## CdHgMg4S4Se2 [Pm]
PET-OMAD-S (machine-learned potential) results
formation energy: -1.04 eV/atom

## Co2GaGe2 [P-3m1]
PBEsol results
formation energy: -0.28 eV/atom

## Ba5SrTiO8 [Immm]
r2SCAN results
formation energy: -2.95 eV/atom

## W4Ta3Mo9 [Pm-3m]
PBEsol results
formation energy: -0.11 eV/atom

## TaMo5 [P-3m1]
rev-vdW-DF2 results
remark: doubtful: it includes the strain energy of another functional's geometry
formation energy: -0.09 eV/atom

## Hg2ZnS3 [Cmc2_1]
r2SCAN+D3(BJ)+SOC results
remark: doubtful: it includes the strain energy of another functional's geometry
formation energy: -0.53 eV/atom

## Sr2TaNO3 [Cmcm]
r2SCAN results
formation energy: -2.83 eV/atom

## HfIn2 [Cmmm]
r2SCAN results
formation energy: -0.22 eV/atom

## Y4BiP3S4 [I-42m]
LDA results
remark: doubtful: it includes the strain energy of another functional's geometry
formation energy: -1.62 eV/atom

## Li4Sc3InTe8 [C2/m]
PET-OMAD-S (machine-learned potential) results
formation energy: -1.00 eV/atom

## PdNiCu [I4mm]
MACE-MPA-0 (machine-learned potential) results
formation energy: 0.01 eV/atom

## Ba5V5O14 [P-3m1]
LDA results
remark: doubtful: it includes the strain energy of another functional's geometry
formation energy: -3.20 eV/atom